Calculated properties

- Co5Al (Amm2), FM state: DFT-r2SCAN (remark: doubtful: it includes the strain energy of another functional's geometry) ΔHf -0.1 eV per atom
- Ba2In2O5 (P21/c): DFT-PBEsol ΔHf -2.0 eV per atom
- TiSn2 (Fddd): DFT-PBEsol ΔHf -0.3 eV per atom
- LiCo3C (Pm-3m): AM05 (remark: doubtful: it includes the strain energy of another functional's geometry) ΔHf 0.1 eV per atom
- rock-salt SnS (Fm-3m): DFT-HSE06 ΔHf -0.3 eV per atom [lab value: SnS (Pnma): formation enthalpy = -100 kJ/mol (298 K)]
- CuAuSn6 (R-3): SG4 ΔHf -0.1 eV per atom
- ordered Ba2CN2BrI0.5Cl0.5 (P1): SCAN (remark: doubtful: it includes the strain energy of another functional's geometry) ΔHf -1.7 eV per atom
- In5AlP5Sb (Pmm2): DFT-r2SCAN ΔHf -0.4 eV per atom
- Ba2In7Sn (P-4m2): PET-OMat-S (machine-learned potential) ΔHf -0.4 eV per atom
- TaCo3Al2 (P4/mmm): DFT-r2SCAN ΔHf -0.4 eV per atom
- TiTa3B4 (Pmm2): vdW-DF3-opt2 ΔHf -0.9 eV per atom
- MgCd4Zn3Te8 (P3m1): DFT-PBEsol ΔHf -0.4 eV per atom
- Au4MnTe4 (I-42m): DFT-r2SCAN ΔHf -0.1 eV per atom
- ordered HfSSe0.5Te0.5 (Cm): DFT-r2SCAN (remark: doubtful: it includes the strain energy of another functional's geometry) ΔHf -1.5 eV per atom
- LaKSeTe (R3m): PET-OMat-S (machine-learned potential) ΔHf -1.7 eV per atom
- In5BP4Sb2 (Pm): BEEF-vdW ΔHf 0.0 eV per atom
- ordered NbPtGe0.5Si0.5 (Pmc21): LAK (remark: doubtful: it includes the strain energy of another functional's geometry) ΔHf -0.7 eV per atom
- CdCu7O8 (P3m1): DFT (LDA) (remark: doubtful: it includes the strain energy of another functional's geometry) ΔHf -0.6 eV per atom
- Na2CdPbO4 (P2/m): DFT-PBEsol ΔHf -1.3 eV per atom
- MgTaPdAu (P4mm): RPA@r2SCAN ΔHf -0.3 eV per atom
- ZrTiSi3 (Cmmm): r2SCAN+rVV10 (remark: doubtful: it includes the strain energy of another functional's geometry) ΔHf -0.4 eV per atom
- PbSnO3 (I4/mcm): AM05 ΔHf -1.4 eV per atom
- ordered CdSn0.5Ge0.5Sb2 (Ama2): DFT-PBEsol ΔHf 0.1 eV per atom
- BaSrCaPbSe4 (P-1), P-1 configuration: DFT-r2SCAN ΔHf -1.9 eV per atom